Calculated properties

Crystal; Space group; Theory; Remark; Magnetic moment per atom [μB/atom]
NbP; #109; r²SCAN; -; 0.00
Cu2FeRh3O7; P63/mmc; r2SCAN+U; the magnetic order is undecided; 0.00
CuGe2Sb2; #141; r2SCAN+rVV10; -; 0.00
Ti5Ge; #11; r²SCAN; -; 0.03
NbInSn; #129; r²SCAN; -; 0.00
Cu3Fe3Sc5CrO15; #157; r2SCAN+U; the magnetic order is undecided; 0.07
TlWO3; I41/a; r2SCAN+U; -; 0.17
Sc3AlCrN5; #160; r²SCAN; -; 0.00
TiV3S4; P-3m1; r²SCAN; -; 0.00
MgSiO3; #12; r²SCAN; -; 0.00
Sc2FePt; #225; r²SCAN; -; 0.00
Cs4CuGaSe4; #23; r2SCAN+rVV10; -; 0.00
CaIrO4; Pbcn; r²SCAN; -; 0.00
Sn2RuSe6; #6; r2SCAN+rVV10; -; 0.00
Zr6TaNb2C2N7; #166; r²SCAN; -; 0.00
CoTi2WN5; #67; r²SCAN; the magnetic order is undecided; 0.23